Simulation summary

| formula | space group | case | method | remark | result | lab value |
|---|---|---|---|---|---|---|
| Ba2IrZnO6 | Fm-3m | at 3 GPa | r2SCAN meta-GGA | not the ground state; doubtful: two programs disagree under PBEsol | maximum local spin moment 1.306 μB | - |
| MgHg2MnTe4 | P-4m2 | - | r2SCAN+SOC | not the ground state | maximum local spin moment 4.420 μB; largest absolute orbital contribution to an atom's magnetic moment 0.015 μB | - |
| Mn₂La₂O₃Te₂ | #139 | lattice parameters set to La₂Mn₂O₃Se₂ values | r2SCAN meta-GGA | - | maximum local spin moment 4.013 μB | - |
| InCrCu₂O₄ | #12 | - | PBEsol+U | not the ground state | maximum local spin moment 2.959 μB | - |
| KIrF6 | R-3m | - | HSE06 hybrid DFT | - | maximum local spin moment 1.124 μB | - |
| MnCa₂N₂ | #12 | - | HSE06 hybrid DFT | not the ground state | maximum local spin moment 1.929 μB | - |
| CoSrF₆ | #166 | uniaxial [11̄00] strain of +2.25%, laterally clamped | r2SCAN meta-GGA | - | maximum local spin moment 3.471 μB; ΔE vs. the undeformed cell 1.730 meV per atom; uniaxial stress (tension positive) 1.796 GPa | - |
| SrMn2NAs | Cmcm | - | SOGGA | - | maximum local spin moment 2.490 μB | - |
| NiSr₂BaS₂O₂ | #1 | - | HSE06 hybrid DFT | - | maximum local spin moment 1.506 μB | - |
| InMnAgS₃ | #1 | biaxially strained by +1% in the (001) plane | HSE06 hybrid DFT | - | maximum local spin moment 4.447 μB; ΔE vs. the undeformed cell 1.255 meV per atom; direction-averaged in-plane stress σip (positive for tension) 0.840 GPa | - |
| VMg₃O₄ | #13 | biaxially strained by -3.6% in the (100) plane | mTASK | - | maximum local spin moment 2.654 μB | - |
| PtNiF₆ | #148 | - | r2SCAN meta-GGA | - | maximum local spin moment 1.735 μB | - |
| FeInBaF₆ | #156 | - | r2SCAN-L | - | maximum local spin moment 4.104 μB | - |
| M'-TaGdO₄ | - | [010], [100] shear strain component = +3% | HSE06 hybrid DFT | - | maximum local spin moment 6.939 μB; ΔE vs. the undeformed cell 2.578 meV per atom; σ_shear 2.170 GPa | - |
| RuFrF₆ | #148 | - | HSE06 hybrid DFT | - | maximum local spin moment 1.900 μB | - |
| NiCoLa₂O₆ | #148 | [112̄0], [11̄00] shear strain component = +2.4% | r2SCAN meta-GGA | - | maximum local spin moment 1.470 μB; ΔE vs. the undeformed cell 1.457 meV per atom; σ_shear 1.731 GPa | - |
| EuOH | #166 | biaxially strained by -4.5% in the (0001) plane | DFT (PBEsol) | - | maximum local spin moment 6.031 μB; ΔE vs. the undeformed cell 43.05 meV per atom; direction-averaged in-plane stress σip (positive for tension) -12.39 GPa | - |
| VMoSe₄ | #187 | - | rVV10 | - | maximum local spin moment 0.932 μB | - |
| InCoO₄ | #14 | - | HSE06 hybrid DFT | - | maximum local spin moment 0.750 μB | - |
| RuLaRa₂O₆ | #225 | - | HSE06 hybrid DFT | not the ground state; doubtful: two programs disagree under PBEsol | maximum local spin moment 1.880 μB | - |
| MoCrLa₂O₈ | #5 | uniaxial strain ∥ [001]: +2% | DFT (PBEsol) | - | maximum local spin moment 1.425 μB; ΔE vs. the undeformed cell 0.415 meV per atom | - |
| EuSb2O4I | P4/mmm | - | LDA+U+SOC | - | maximum local spin moment 5.894 μB; largest absolute orbital contribution to an atom's magnetic moment 1.608 μB | - |
| ordered MgVI₁.₅Br₂.₅ | #8 | - | vdW-DF-cx | not the ground state | maximum local spin moment 2.612 μB | - |
| RbVI3 | P63/mmc | - | HSE06 hybrid DFT | not the ground state | maximum local spin moment 2.814 μB | ordered moment = 1.4 μB (for V, extrapolated to 0 K) |